First-principles data

With optB88-vdW//rev-vdW-DF2, we obtain for CH₂CO* → CH₂C* + O* on Ru(0001) (remark: not checked against measurements) a reaction energy with each species adsorbed separately of -1.09 eV. With DFT-r2SCAN, we obtain for Ge (space group Fd-3m) (under a constant hydrostatic tension of 2 GPa, in tension along [111], other stresses relaxed, stress and strain counted from the hydrostatic state) a d_min(Ge–Ge) at peak stress (neighbor pairs of the unstrained lattice) of 2.52 Å and a maximum Ge-Ge distance at maximum stress among pairs that are neighbors at zero strain of 2.86 Å. Calculations on cleavage of IrCl(CO)₂* into IrCl(CO)* and CO* on IrSi(011) terminated by Si (axis convention b < a < c) with r²SCAN+rVV10//rev-vdW-DF2 (remark: the same calculation in rev-vdW-DF2 missed its lab check) yield an Ea from the adsorbed reactant of 0.71 eV. Calculations on an Mo atom occupying an Ir site in amorphous Ir₄₅Ta₅₅ (averaged over sites) with PBEsol on r²SCAN geometries (remark: not checked against measurements; a learned potential made the glass; only 2 sites gave a value; sites were chosen for an easy hop of the host's atom) yield an attractive interaction energy with a neighbouring Ir vacancy (negative if repulsive) of -0.16 eV. Calculations on Sb-substituted InGaZnO₄ (R3m, 25% of the In sublattice, 3.1×10²¹ cm⁻³) (layered Ga/Zn ordering, periodically repeated neutral impurities, r2SCAN lattice of the pure host crystal, spin-orbit coupling not included) with TASK on r²SCAN geometries (remark: not checked against measurements) yield a host-core-aligned shift of the valence band maximum (VBM) with doping of -0.009 eV, an unfolded weight at the valence band edge Ev of 99 % and a fraction of the valence band edge state on antimony of 0.1 %. Calculations on near-interface trivalent silicon (two Si back bonds, one O back bond), HfO₂/SiO₂ bilayer on Si(001) (0.6 Å into the Si from interface 1, the upper (001) face of Si against SiO2, total charge 0, reaction: Si-H → bare Si + H in a nearby bond) with HISS + transition-state theory with a kT/h prefactor (remark: one path at one site in one model; the same calculation in HSE06 missed its lab check) yield a base-10 logarithm of the zero-point-corrected forward rate in s⁻¹ at 125 °C of -28.8 and a base-10 logarithm of the zero-point-corrected forward rate in s⁻¹ at 400 °C of -11.5. Calculations on gaseous Ta(NMe2)3⁺ (doublet, cation of: tris(dimethylamido)tantalum) with ωB97X-D3(BJ) yield a vibrational zero-point energy of 6.771 eV. Calculations on the band of the antisymmetric N-H stretch of weakly hydrogen-bonded NH2 bonded to Si (one mode per cell) at the reacting site after the step N-MoCl4* + NH3 → N-MoCl3(NH2)* + HCl (earlier: MoCl5 binds at N-H and loses Cl as HCl; one surface proton had also moved) on β-Si3N4(0001) with 6.0 NH2 and 6.0 NH per nm² (1.5 nm² cell) with DFT-PBEsol (remark: such values missed their lab check in r2SCAN+rVV10; the product may have lower forms) yield a harmonic frequency of 3459 1/cm. Calculations on the reaction O-H* + Ta(NMe2)5 → O-Ta(NMe2)4* + HNMe2 (first ligand exchange) on hydroxylated (0001) surface of α-Al₂O₃ with a bridging OH density of 15.3 nm⁻² (surface cell area 1.37 nm²) with r²SCAN+rVV10 yield a net charge of the reacting H atom from Bader analysis of the transition state of 0.56 e, a net charge of the reacting Ta atom from Bader analysis of the transition state of 2.73 e and a net charge of the reacting N atom from Bader analysis of the transition state of -1.20 e. Calculations on B interstitial at the 1/2⟨110⟩ edge dislocation in cubic iridium (Ir) (space group Fm3̄m) (dislocation with b = 1/2⟨110⟩ lying along ⟨112⟩ in the (111) slip plane, defect–image distance 9.4 Å along the line) with DFT-PBEsol yield a shortest interatomic distance to B at the core of 2.07 Å, a Löwdin Q(B), core site of -0.83 e, a lowest-energy site to core center distance of 3.8 Å and a ΔV/V (Voronoi) of its most favorable site in the clean core of 6.4 %. Calculations on a Si dangling bond (backed by three O) with added NH2 near the interface of SiO2 on the polar faces of 4H-SiC (4.6 Å deep in amorphous SiO₂ measured from interface 1, SiO₂ on the (0001) Si face of 4H-SiC) with DFT-HSE06 (remark: one site in one model; the site was built around H, so may be tight; a lower structure may be missing; not checked against measurements) yield a binding energy with respect to a gas-phase NH₂ radical, positive when bound, with charge q = 0 before and after of 4.86 eV, a binding energy (positive if bound) relative to a free NH2 radical (Fermi level at the VBM of 4H-SiC) of 2.79 eV, a binding energy (positive if bound) relative to a free NH2 radical (Fermi level at mid-gap of 4H-SiC) of 4.36 eV and a binding energy (positive if bound) relative to a free NH2 radical (Fermi level at the CBM of 4H-SiC) of 4.83 eV. Calculations on AlMeCl2 adsorbed on Si0.5Ge0.5(100)-(2×1), with one H on each dimer atom (molecular adsorbate, areal density 0.82 nm⁻²) with HSE06-D3//r²SCAN+rVV10 (remark: not checked against measurements; one random arrangement of the alloy; counts from the monomer, though the vapour can be largely dimers) yield an E_slab+ads − E_slab − E_ads,free of -0.91 eV. With PBEsol (partly with r²SCAN force constants) + T-matrix and Boltzmann transport, we obtain for a substitutional As impurity at the Ga site (As_Ga) in β-gallium oxide (octahedrally coordinated Ga site, q = +2, defect density 1e20 cm⁻³, without phonon-carrier scattering) (remark: the same calculation in r2SCAN missed its lab check on dopants that give free carriers; the defect's scattering is probably a little low; the longest shear waves are probably too slow) an average phonon-defect scattering rate at 1 THz due to force-constant changes only of 0.13 ns⁻¹. With PBEsol + Boltzmann transport with a constant mean free path, we obtain for orthorhombic CuZr₂Si₄ (space group Cmcm) (structure optimized with r2SCAN, axes chosen so that b > a > c) (remark: the same calculation in r2SCAN missed its lab check; a component's sign depends on the scattering that is assumed; so anisotropic that a polycrystal's value can lie far from the mean) an ordinary RH at 295 K (H ∥ a, low-field limit, negative if electron-like) of 8.80 ×10⁻¹⁰ m³/C, a low-field Hall coefficient R0 for H ∥ b at T = 295 K of 1.11 ×10⁻¹⁰ m³/C, a normal Hall coefficient at 295 K in a weak magnetic field parallel to c (negative for n-type conduction) of 10.3 ×10⁻¹⁰ m³/C and an ordinary Hall effect (OHE) coefficient averaged over orientations at 295 K (weak field, negative for electrons) of 6.73 ×10⁻¹⁰ m³/C. Calculations on a Zn atom (bonded to 4 O at 1.91 to 2.07 Å) in amorphous InGaZnO_x (In/Ga/Zn molar ratio 1/3/2) (sample 7, generated by quenching, no defect introduced) with DFT-r2SCAN (remark: such values missed their lab check; a learned potential made the glass) yield a ⁶⁷Zn quadrupole coupling C_Q (eQV_zz/h) of 24.3 MHz and a ηQ of 0.20. With r²SCAN with HSE06 band edges, we obtain for an As interstitial (Asᵢ) in o-hafnium oxide (space group Pca2₁) (remark: a lower state may be missing) a maximum stable charge state of 5 e. Calculations on gaseous InBr3(py) (name: tribromo(pyridine)indium) with ωB97X-D3(BJ) yield a vibrational zero-point energy of 2.567 eV. With HSE06 + Boltzmann transport with a constant relaxation time, we obtain for buckhornite (AuBiPb₂Te₂S₃) (r2SCAN-relaxed structure, a < c < b) (remark: the same calculation in r2SCAN missed its lab check on Hall coefficients for a constant mean free path; without dispersion, so weakly bound layers or chains may lie too far apart; so anisotropic that a polycrystal's value can lie far from the mean; numerically unsure, as it hardly conducts in one direction) an ordinary RH at 295 K (H ∥ a, low-field limit, negative if electron-like) of 4.43 ×10⁻¹⁰ m³/C, a low-field Hall coefficient R0 for H ∥ b at T = 295 K of 8.96 ×10⁻¹⁰ m³/C, a normal Hall coefficient at 295 K in a weak magnetic field parallel to c (negative for n-type conduction) of -36.7 ×10⁻¹⁰ m³/C and an ordinary Hall effect (OHE) coefficient averaged over orientations at 295 K (weak field, negative for electrons) of -7.75 ×10⁻¹⁰ m³/C. Calculations on the vapor-phase elimination of atomic O from GeOCl₂ to give GeCl₂ with ωB97M-V//ωB97X-D3(BJ) (remark: not checked against measurements) yield a bond dissociation energy D_0 of 3.15 eV. Calculations on wurtzite-type Al₀.₆₇Sc₀.₃₃N with yttrium substituted on 16.7% of the cation sites (stress-free, Al₂₄Sc₁₆Y₈N₄₈ SQS supercell, one configuration) with r²SCAN+rVV10 yield a longitudinal bulk acoustic wave velocity along the c axis, open circuit of 7.79 km s⁻¹. With DFT (LDA), we obtain for the anatase polymorph of TiO₂ with 1 O-site vacancy and substitution of 2 Ti by In per 16 formula units (most stable configuration found, fully relaxed, Pm symmetry, ideal anatase axes, a ≤ b) (remark: the same calculation in r2SCAN+rVV10 missed its lab check) a soft TO mode frequency for E ∥ a of 132 1/cm, a wavenumber of the soft transverse optical phonon polarised along b of 258 1/cm, a c-axis soft-mode frequency of 320 1/cm, a fraction of the a-axis ionic permittivity due to the soft mode of 0.29, a b-axis soft-mode contribution normalized to the b-axis ionic dielectric constant of 0.27 and a soft-mode share of the c-axis lattice permittivity of 0.33. Calculations on TaCl₅ adsorbed on hydroxylated m-ZrO₂(1̄11), 4.5 bridging OH nm⁻² (molecular adsorbate, areal density 0.75 nm⁻²) with r²SCAN+rVV10 (remark: a bond of the surface opens) yield a Q_Bader(adsorbate), net of -0.38 e and an adsorption-induced vacuum level shift of 1.20 eV. With PBE0-D3(BJ)//ωB97X-D3(BJ), we obtain for gaseous InBr2I (name: dibromoiodoindium) (remark: not checked against measurements) a vertical ionization energy of 9.85 eV, an adiabatic ionization potential of 9.56 eV and an adiabatic electron affinity (EA_a) of 2.45 eV. Calculations on a vacancy–Cl defect pair (V_O–Cl_O) in cubic yttrium oxide (in the lowest-lying minimum on its diffusion path) with DFT-PBEsol (remark: a rival form or path lies close; not checked against measurements) yield a lowest eigenvalue of the elastic dipole tensor in charge state +3, with the Fermi level at the VBM (positive for lattice expansion) of 6.3 eV, an intermediate principal double-force moment of the defect (elastic dipole, positive = expansive), charge +3, Fermi level at the top of the valence band of 14.4 eV and a largest principal value of the elastic dipole tensor in charge state +3 with the Fermi level at the VBM (positive for lattice expansion) of 17.1 eV. With ωB97X-D3(BJ), we obtain for gaseous Rh(C5Me5)⁺ (doublet, cation of: (pentamethylcyclopentadienyl)rhodium) a shortest Rh–C bond length (central atom to ligand) of 2.102 Å and a largest Rh–C separation between centre and ligand of 2.210 Å. With HSE06-D3//r²SCAN+rVV10, we obtain for HBr on an a-InGaZnO₄ surface with an OH density of 6.9 nm⁻² (coverage 0.86 per nm², reacted: split into Br (on Ga) and H (on O), 1 Br-H bond opened) (remark: not checked against measurements; one small patch, and a learned potential made the glass; the surface is metastable, as it has a lower form; other products may be lower) a reactive adsorption energy relative to the gas-phase molecule (negative = exothermic) of -2.07 eV. With HSE06 on r²SCAN geometries, we obtain for a Ga atom (bonded to 5 O; 3.49 Å from the defect) at interstitial H (charge -1; as a hydroxyl; nearest metals In at 2.5 Å, Zn at 2.5 Å, In at 2.9 Å, Zn at 3.0 Å and In at 3.2 Å) in amorphous In-Ga-Zn oxide (In:Ga:Zn = 2:2:1) (remark: such values missed their lab check; a learned potential made the glass; metals trap two of the electrons, and in HSE06 such forms are almost never as stable as charge +1; includes a lasting rearrangement of the glass) a quadrupole interaction constant C_Q of the ⁷¹Ga nucleus of 11.6 MHz. With dielectric-dependent range-separated hybrid r²SCAN, we obtain for interstitial S inside the layer in free-standing monolayer WSSe (Janus 2H) (remark: the same atoms are lower as another defect; such values missed their lab check) an E(+2/+1) - E_VBM of -0.15 eV, an E_CBM - E(+2/+1) of 2.91 eV, an ε(+2/+1) − E_vac of -6.26 eV, an E(+1/0) - E_VBM of 0.73 eV, an E_CBM - E(+1/0) of 2.04 eV and an ε(+1/0) − E_vac of -5.39 eV. Calculations on a substitutional Sn impurity at the B site (Sn_B) in zinc-blende boron arsenide (charge state +1, free-carrier scattering neglected) with PBEsol (partly with r²SCAN force constants) + T-matrix and Boltzmann transport (remark: the same calculation in r2SCAN missed its lab check on dopants that give free carriers; from a small supercell, whose images affect the defect strongly) yield a phonon thermal conductivity at room temperature and a defect density of 1 × 10¹⁷ cm⁻³ of 1230 W/(m·K), a κL at room temperature with 1 × 10¹⁸ defects/cm³ of 1070 W/(m·K), a lattice thermal conductivity at room temperature for a defect concentration of 1 × 10¹⁹ cm⁻³ of 525 W/(m·K), a κ_latt(300 K) at a defect concentration of 1×10²⁰ cm⁻³ of 142 W/(m·K) and a phonon thermal conductivity at room temperature and a defect density of 1 × 10²¹ cm⁻³ of 42.5 W/(m·K). Calculations on the reaction Ir(CH2CHCH2)3(g) + AlI3(g) + 3/2 H2(g) → IrAl(s) + 3 CH3CHCH2(g) + 3/2 I2(g) with r²SCAN+rVV10//rev-vdW-DF2 (remark: this method missed its lab check, putting depositions too far uphill) yield a ΔEel for the reaction of -1.38 eV, a Gibbs free energy change at 200 °C for gaseous reactants and products each at 1 bar of -2.24 eV, a Gibbs free energy change at 300 °C for gaseous reactants and products each at 1 bar of -2.46 eV and a Gibbs free energy change at 400 °C for gaseous reactants and products each at 1 bar of -2.67 eV. With B3LYP-D4/C-PCM, we obtain for the second transition state in the aqueous cleavage of the Si-Si bond of Si(OSiH3)(SiH3)2-SiH3 (a cluster model of silicon under its native oxide) by water (3 further explicit waters, in pure water, associative path; at this point: Si-Si breaks) an interatomic distance r(Si-Si) for the bond to the departing group of 3.552 Å and an imaginary-mode frequency νi (magnitude) of 54 1/cm. Calculations on MoO₂Cl₂ on the bare titanium (0001) surface (molecular adsorbate, areal density 0.84 nm⁻²) with r²SCAN+rVV10 (remark: partly dissociated, with a bond stretched by over 18%; the slab's magnetism is unchecked; the slab's magnetism is probably much exaggerated) yield a ΔWF on adsorption of -0.25 eV and an absolute net spin population of the adsorbate from Hirshfeld analysis of 0.22 μB.